Ti$_3$Co (Cmcm, #63), neutral vacant Ti site (VTi) (14-fold site), 24-atom host supercell, Co-rich regime | HSE06 (remark: doubtful: it includes the strain energy of another functional's geometry) | defect formation energy: 2.78 eV
BaAlGeF (P4/nmm, #129), neutral native Ba interstitial (Ba$_\text{i}$), 32-atom simulation cell, with respect to the elemental phases | PBEsol (remark: doubtful) | defect formation energy: 2.82 eV
HfCo$_3$Al$_2$ (P$\bar{3}$m1, #164), neutral vacant Hf site (VHf), 36-atom simulation cell, with respect to the elemental phases | BEEF-vdW (remark: doubtful: it includes the strain energy of another functional's geometry) | defect formation energy: 3.23 eV
TaNbRu$_4$Co$_2$ (P4/mmm, #123), neutral antisite Co on the Ru sublattice (CoRu), 32-atom simulation cell, with respect to the elemental phases | r²SCAN+rVV10 (remark: doubtful: it includes the strain energy of another functional's geometry) | defect formation energy: 0.38 eV
UPdSb2 (P4/nmm), neutral U-on-Pd antisite, 32-atom cell, from the pure elements | PBEsol | defect formation energy: 2.10 eV
TiAu$_2$Ga (P4/mmm, #123), neutral vacant Ga site (VGa), 32-atom simulation cell, with respect to the elemental phases | PET-OMat-S (machine-learned potential) | defect formation energy: 0.21 eV
Mg2ScPd3 (P4/mmm), neutral H interstitial, 24-atom cell, from the pure elements | r2SCAN | defect formation energy: -0.17 eV
FeNi$_6$Zn (P4/mmm, #123), neutral interstitial H atom (H$_\text{i}$), 32-atom simulation cell, with respect to the elemental phases | r2SCAN (remark: doubtful: it includes the strain energy of another functional's geometry) | defect formation energy: -0.05 eV
Ta$_6$PtSn (Pm$\bar{3}$, #200), neutral vacant Pt site (VPt), 32-atom simulation cell, with respect to the elemental phases | PBEsol | defect formation energy: 5.35 eV
AuHS (Aem2, #39), neutral vacant Au site (VAu), 48-atom simulation cell, with respect to the elemental phases | PBEsol (remark: doubtful: it includes the strain energy of another functional's geometry) | defect formation energy: 0.72 eV
WMoPtAl$_9$ (P312, #149), neutral antisite W on the Al sublattice (WAl) (site 2 of 4), 36-atom simulation cell, with respect to the elemental phases | SevenNet-l3i5 (machine-learned potential) | defect formation energy: 0.75 eV
V$_8$Co (I4/mmm, #139), neutral vacant vanadium site (Va$_\text{V}$) (next to 1 Co and 13 V), 27-atom host supercell, Co-rich regime | SevenNet-0 (machine-learned potential) | defect formation energy: 2.02 eV
PbFCl-type BiOBr, neutral vacant Br site (VBr), 24-atom simulation cell, with respect to the elemental phases | r²SCAN+D3(BJ) | defect formation energy: 3.51 eV
Ti$_4$NbMo$_3$C$_4$ (R3m, #160), neutral antisite Mo on the Ti sublattice (MoTi) (site 1 of 2), 24-atom simulation cell, with respect to the elemental phases | PBEsol | defect formation energy: 0.98 eV
La$_5$GaAl$_2$ (I4/mcm, #140), neutral vacant Ga site (VGa), 32-atom simulation cell, with respect to the elemental phases | r2SCAN | defect formation energy: 1.95 eV
Mg2Rh3In (Cmmm), neutral Mg-on-Rh antisite (next to 4 In and 4 Mg), 54-atom cell, from the pure elements | r2SCAN (remark: doubtful) | defect formation energy: 0.45 eV
Ag$_5$Al (Pmmn, #59), neutral vacant Ag site (VAg) (site 2 of 3), 24-atom host supercell, Al-rich regime | PBEsol | defect formation energy: 0.84 eV
MgYSn$_2$ (I$\bar{4}$2m, #121), neutral vacant Sn site (VSn) (10-fold site), 32-atom simulation cell, with respect to the elemental phases | PBEsol | defect formation energy: 2.27 eV
Mg$_5$Ag$_6$Al (C2/m, #12), neutral vacant Mg site (VMg) (site 1 of 3), 24-atom simulation cell, with respect to the elemental phases | PBEsol | defect formation energy: 1.42 eV
Ta3Nb2TiC6 (P-1), neutral C vacancy (next to 3 Nb and 3 Ta), 24-atom cell, from the pure elements | PET-OMat-S (machine-learned potential) | defect formation energy: 0.22 eV
V2Al (I4/mmm), neutral V vacancy, 27-atom cell, Al-rich | SCAN+rVV10 (remark: doubtful: it includes the strain energy of another functional's geometry) | defect formation energy: 2.11 eV
W$_2$Mo$_4$C$_5$Si (P3m1, #156), neutral antisite W on the Mo sublattice (WMo) (site 4 of 4), 48-atom simulation cell, with respect to the elemental phases | r²SCAN+SOC (remark: doubtful: it includes the strain energy of another functional's geometry) | defect formation energy: 0.01 eV
Ta$_3$Si$_2$ (P4/mbm, #127), neutral interstitial H atom (H$_\text{i}$), 30-atom host supercell, Si-rich regime | HSE06 (remark: doubtful: it includes the strain energy of another functional's geometry) | defect formation energy: 0.30 eV
NaGeBiTe3 (P3m1), neutral Bi vacancy, 24-atom cell, from the pure elements | PET-OMat-S (machine-learned potential) | defect formation energy: 2.28 eV